First-principles data

TASK run on extra H atom at an interstitial site near the amorphous HfO2/amorphous InGaZn4O7 interface, on the a-InGaZn4O7 side, 3.4 Å from interface 1, bonds: 1 O at charge +1, 2 Zn at charge -1 (remark: one site in one model; a metastable level in HSE06; the glass itself may hold the carrier; a charge may be bound only by the small cell; the same calculation in HSE06 missed its lab check) finished: transition level above valence band of amorphous InGaZn4O7 (0/-1) = 0.42 eV
TASK run on oxygen vacancy with 2 incorporated hydrogen atoms near the interface of amorphous Al2O3 on amorphous InGaZn4O7, 0.7 angstroms inside the Al2O3 (amorphous) from interface 1 (remark: one site in one model; the passivant doesn't stay bonded at the defect; includes a wider rearrangement of the stack; the same calculation in HSE06 missed its lab check) finished: transition level above valence band of amorphous InGaZn4O7 (+4/+2) = 1.63 eV